{"formula": "hexagonal AuZn₅", "sg": "P-62m, hexagonal", "case": "pressure: 10 GPa", "xc": "HSE06", "lowest ω_opt(Γ) (< 0 if imaginary) [cm⁻¹]": 104.2}